DFT results

Fe6GeSi (space group P4/mmm) was studied in DFT-r2SCAN, where its saturation magnetization equals 1.78 T and its spin polarization of the density of states at the Fermi level equals -49 %.
RbPuSnI6 (space group P312) was studied in r2SCAN+rVV10, where its saturation magnetization equals 0.14 T.